PBEsol predicts that tetragonal CuPdZr (I4mm, tetragonal) has a mean density of states in a window of roughly ±0.2 eV centred on E_F of 0.500 states/eV per atom, an average band velocity magnitude at E_F of 4.206 10⁵ m/s, a Hill-averaged shear modulus G_H of 53.24 GPa, an isotropic Young's modulus in the Voigt–Reuss–Hill (VRH) scheme of 143.6 GPa, a stiffness matrix element C11 of 185.9 GPa and a stiffness matrix element C12 of 150.9 GPa.